{"formula": "bare β-Si3N4 (0001) surface", "case": "C atom (in C12H9Co2O6; bonded to O and Co, and to N of the surface; one of 2 alike) of reacted dicobalt hexacarbonyl tert-butylacetylene (split into C12H9Co2O6 (on N and Si) and H (on N)), surface coverage 0.67 nm⁻²", "xc": "r2SCAN+rVV10", "remark": "the surface is metastable, as it has a lower form; other products may be lower", "d(C–O) [Å]": 1.30, "d(C–Co) [Å]": 1.90, "length of the C-N bond to the substrate [Å]": 1.43, "height above the topmost non-hydrogen atom of the adsorbate-free surface [Å]": 0.9}
{"formula": "bare (111) surface of cubic bixbyite Y2O3", "case": "C atom (in C5H7O2; bonded to O and 2 C; one of 2 alike) of reacted acetylacetone (enol) (split into C5H7O2 (on Y) and H (on O)), surface coverage 0.52 nm⁻²", "xc": "r2SCAN+rVV10", "remark": "other products may be lower", "d(C–O) [Å]": 1.28, "d_min(C–C) [Å]": 1.40, "longest C-C bond distance [Å]": 1.51, "height above the topmost non-hydrogen atom of the adsorbate-free surface [Å]": 1.5}
{"formula": "α-cristobalite SiO2 (101) with silanol number αOH = 4.9 nm⁻² (single silanols)", "case": "C atom (in a molecule with no bond to the surface; bonded to O and 2 C; one of 4 alike) of intact adsorbed Ni(acac)2, surface coverage 0.61 nm⁻²", "xc": "r2SCAN+rVV10", "d(C–O) [Å]": 1.28, "d_min(C–C) [Å]": 1.39, "longest C-C bond distance [Å]": 1.49, "height above the topmost non-hydrogen atom of the adsorbate-free surface [Å]": 2.0}
{"formula": "pristine aluminum (111) substrate", "case": "C atom (in C5H7CuO2; bonded to O and 2 C; one of 2 alike) of the adsorbed product of the step Cu(acac)2 → Cu(acac)* + acac*, surface coverage 0.91 nm⁻²", "xc": "r2SCAN+rVV10", "remark": "the product may have lower forms", "d(C–O) [Å]": 1.26, "d_min(C–C) [Å]": 1.41, "longest C-C bond distance [Å]": 1.51, "height above the topmost non-hydrogen atom of the adsorbate-free surface [Å]": 4.5}